With r2SCAN, we obtain for trigonal Sc₃GeTe₂ (P-3m1, no. 164) (at the lattice parameters of Y₃GeTe₂) an electron-phonon resistivity at 300 K of 62.9 μΩ cm.